crystal	space group	system	theory	remark	result	expt.
Na4H3F	P4/mmm	(110) slab, 4.8 Å thick	GGA-PBE	-	computed min. direct gap 3.342 eV	-
Al4TeSeS2	P3m1	Ge_{Al} (site 3 of 4), on 1 of 16 sublattice sites	PBE+D3(BJ)	-	ΔE_sub 0.93 eV	-
Al2Cu	-	(101) surface slab, thickness t ≈ 10 Å	r²SCAN	-	mean density of states in a window of roughly ±0.2 eV centred on E_F 0.363 states/eV per atom	-
MoSSe	P-3m1	2D sheet, 1 layer thick	HSE06@PBE	-	computed min. direct gap 2.321 eV	-
L12 CoPd3	-	(111) slab, 8.9 Å thick	AM05	-	work function Φ 5.00 eV	-
hafnium silicate	F-43m	Ga_{Si}, on 1 of 4 sublattice sites	GGA-PBE	-	net μ_spin per cell 1 μB; largest atomic spin magnetic moment 0.124 μB	-
anatase hafnium oxide	-	(001) slab, 7.9 Å thick	GGA-PBE	-	ionization potential (IP) 5.90 eV	-
YGaInN3	Cm	-	HSE06@PBE	-	computed band gap 2.89 eV	-
Si7C	P-43m	neutral Si_{C}, 32-atom simulation cell	LDA	-	mean density of states in a window of roughly ±0.4 eV centred on E_F 0.059 states/eV per atom	-
titanium nitride	P-6m2	-	GGA-PBE	-	net magnetization 0.24 μ_B/atom	-
GeSi3	P2/m	-	GGA-PBE	-	a 6.435 Å; cell parameter along the b axis 3.896 Å; c lattice constant 6.744 Å; mass per unit volume 3.081 g/cm^3; mean NN distance 2.375 Å; ∠(a, c) of the conventional cell 90.00 °	-
Hf5NbCN5	P3m1	-	GGA-PBEsol	-	mean density of states in a window of roughly ±0.4 eV centred on E_F 0.291 states/eV per atom	-
Mg2SnSiN4	I-4	S_{N}, on 1 of 20 sublattice sites	GGA-PBE	-	computed widest DOS gap near the Fermi level E_F 1.804 eV; computed HOMO-LUMO energy gap ΔE_HL 0.000 eV	-
ScInGeSiO7	P1	-	GGA-PBE	doubtful	directionally averaged hole effective mass (harmonic mean) 2.286 m_e	-
FeCo2Si6	P-3m1	(10-10) slab, 6.5 Å thick	GGA-PBE	doubtful	mean density of states in a window of roughly ±0.2 eV centred on E_F 0.533 states/eV per atom	-
θ-alumina	-	(100) slab, 17.3 Å thick	GGA-PBEsol	-	γ_surf 0.77 J m⁻²	Al2O3 (phase not stated): mean surface energy 0.905 J/m² (polycrystal)
WC-type CrC	P-6m2	(11-20) surface, 4.0 Å film	PW91	doubtful	mean density of states in a window of roughly ±0.2 eV centred on E_F 0.847 states/eV per atom	-
trigonal antimony triiodide	-	Si_{Sb}, (0001)-oriented, in-plane biaxial strain of -0.5%, 1 of 8 sites doped	LDA	doubtful: the moment doesn't fit the electron count, so bands are partly filled on this k-mesh	net μ_spin per cell 0.874 μB; largest atomic spin magnetic moment 0.159 μB	-
Na3PN2O6	Imm2	-	r²SCAN	-	average volume per atom 13.8 Å³ per atom	-
TiTaWN3	P3m1	O_{N} (next to 3 Ta and 3 W), on 1 of 12 sublattice sites	SCAN	doubtful: it includes the strain energy of another functional's geometry	ΔE_sub -0.10 eV	-
WMoN2	Imm2	(100) slab, 8.6 Å thick	GGA-PBE	-	γ_surf 1.78 J m⁻²	-
Al4InAs3Sb2	Cm	-	PBEsol+D3(BJ)	-	directionally averaged hole effective mass (harmonic mean) 0.182 m_e; formation energy referenced to the Cm phases of In5As3Sb2 and Al5As3Sb2 8.084 meV atom⁻¹	-
Ga2Al2AsSb3	Cm	-	PET-OMat-S (machine-learned potential)	-	G_Hill 30.00 GPa; VRH Young's modulus 74.97 GPa; Poisson's ratio (Hill) 0.250; Vickers hardness (empirical model) 4.530 GPa; v_L (polycrystal) 4.404 km s⁻¹; v_t (polycrystal) 2.544 km s⁻¹	-
LiPt7	Fm-3m	-	r²SCAN	-	mean density of states in a window of roughly ±0.4 eV centred on E_F 0.952 states/eV per atom	-